1. tetragonal InRh2Fe [P4/mmm, No. 123]: N12 (remark: without LO-TO splitting) highest optical phonon frequency at Γ 209 cm^-1
2. orthorhombic Al2Ga2As3Sb [Cmm2, No. 35]: GFN1-xTB (tight binding) (remark: without LO-TO splitting) highest optical phonon frequency at Γ 335 cm^-1
3. orthorhombic Al6P2As3Sb [Pmm2, No. 25]: GFN1-xTB (tight binding) (remark: without LO-TO splitting) highest optical phonon frequency at Γ 431 cm^-1
4. Y3GaO6 [Cmc21], at 8 GPa: HSE (remark: without LO-TO splitting) highest optical phonon frequency at Γ 710 cm^-1
5. cubic FeLaSr2O6 [Fm-3m, No. 225]: BLYP (remark: not the ground state; without LO-TO splitting) highest optical phonon frequency at Γ 714 cm^-1
6. cubic HgTa3 [Pm-3n, No. 223]: HSE (remark: without LO-TO splitting) highest optical phonon frequency at Γ 220 cm^-1
7. orthorhombic PbAuCsTe2 [Cmme, No. 67], using the CsAuCdTe2 cell parameters: SevenNet-0 (machine-learned potential) (remark: without LO-TO splitting) highest optical phonon frequency at Γ 164 cm^-1
8. Au2SnSTe2 [P3m1]: HSE (remark: without LO-TO splitting) highest optical phonon frequency at Γ 173 cm^-1
9. tetragonal Ni2HfSi3 [P-4m2, No. 115]: SevenNet-l3i5 (machine-learned potential) (remark: without LO-TO splitting) highest optical phonon frequency at Γ 379 cm^-1
10. trigonal Cd2Mg2S3Se [P3m1, No. 156]: PBEsol+D3 (remark: without LO-TO splitting) highest optical phonon frequency at Γ 377 cm^-1
11. CsInSe2 [I-4m2]: r²SCAN (remark: without LO-TO splitting) highest optical phonon frequency at Γ 217 cm^-1
12. cubic HfMgF6 [Fm-3m, No. 225]: r²SCAN (remark: without LO-TO splitting) highest optical phonon frequency at Γ 668 cm^-1
13. tetragonal zirconium monotelluride [P4/nmm, No. 129], (001) plane strained biaxially by -1.2%: rVV10 (remark: without LO-TO splitting) highest optical phonon frequency at Γ 194 cm^-1
14. tetragonal dinickel boride [I4/mcm, No. 140], P = 1.5 GPa: r²SCAN (remark: without LO-TO splitting) highest optical phonon frequency at Γ 502 cm^-1
15. Au2GaBS4 [I-4]: r²SCAN+D4 (remark: without LO-TO splitting) highest optical phonon frequency at Γ 595 cm^-1
16. NiTe [R-3m], -2% uniaxial strain along [1-100]: rVV10 (remark: without LO-TO splitting) highest optical phonon frequency at Γ 228 cm^-1